Calculated properties

At the r²SCAN level, NiPtOCl2 (C2/c) shows an average distance from the Ni site to its 2 nearest neighbors of 1.883 angstrom.